[RPBE on r2SCAN+rVV10 geometries] one Mg atom on a perfect, vacancy-free 1T-SnS2 ML sheet (freestanding) (remark: the same calculation in r2SCAN+rVV10 missed its lab check; may not be converged): penetration transition-state energy vs. free atom = 0.93 eV
[HSE06-D3(BJ) on r2SCAN+rVV10 geometries] single nitrogen atom on a pristine suspended single-layer 1H-WS2 membrane (remark: r2SCAN+rVV10 missed the one such barrier measured; bonds of the sheet break open; partly strain, at r2SCAN+rVV10's lattice constant): energy of the membrane-crossing transition state relative to the separated atom and sheet = 0.50 eV, energy relative to ½ N2 (at the transition state for passing through) = 5.37 eV
[RPBE on r2SCAN+rVV10 geometries] one Pt atom on a perfect, vacancy-free 1T-HfS2 ML sheet (freestanding) (remark: the same calculation in r2SCAN+rVV10 missed its lab check; may not be converged): penetration transition-state energy vs. free atom = -1.31 eV
[RPBE on r2SCAN+rVV10 geometries] single antimony adatom on a suspended hexagonal SiO2 bilayer without defects (remark: the same calculation in r2SCAN+rVV10 missed its lab check; the top is a crossing of two electronic states): penetration transition-state energy vs. free atom = 3.60 eV
[RPBE-D3(0) on r2SCAN+rVV10 geometries] single O atom on freestanding graphene with one C monovacancy (remark: r2SCAN+rVV10 missed the one such barrier measured; the top is no saddle, but the path's highest minimum; partly strain, at r2SCAN+rVV10's lattice constant): energy of the membrane-crossing transition state relative to the separated atom and sheet = -7.23 eV, energy relative to ½ O2 (at the transition state for passing through) = -4.35 eV, energy relative to an adatom on the pristine sheet (at the transition state for passing through) = -5.41 eV
[HSE06+rVV10 on r2SCAN+rVV10 geometries] one Cr atom on free-standing monolayer h-BN with a Stone-Wales defect (remark: the same calculation in r2SCAN+rVV10 missed its lab check; the atom heals the defect; the highest hop lies on one face, not in the crossing): penetration transition-state energy vs. free atom = 0.34 eV, energy relative to an adatom on the pristine sheet at the transition state for passing through = 0.53 eV
[HSE06+rVV10 on r2SCAN+rVV10 geometries] individual Bi atom on free-standing graphene with a pore-6 defect (six atoms of one ring removed), its 6 edge atoms each decorated with a single F (remark: the same calculation in r2SCAN+rVV10 missed its lab check; the highest hop lies on one face, not in the crossing): penetration transition-state energy vs. free atom = 1.45 eV, energy relative to an adatom on the pristine sheet at the transition state for passing through = 1.65 eV
[RPBE on r2SCAN+rVV10 geometries] Y adatom on free-standing single-layer 1T-PtSe2 with a V_Pt monovacancy (remark: the same calculation in r2SCAN+rVV10 missed its lab check; may not be converged; the atom pulls one of the sheet's from its place): penetration transition-state energy vs. free atom = -4.19 eV, energy relative to an adatom on the pristine sheet at the transition state for passing through = -0.65 eV